Crystal & Space group & System & Method & Surface energy σ [J/m²] \\
\hline
ZnInF6 & R-3 & (11-20) surface, 5.3 Å film & PBEsol & 0.38 \\
Ta$_4$WRu(110) surface & P4/mmm & d$_{slab}$ = 9.0 Å & PBEsol & 2.96 \\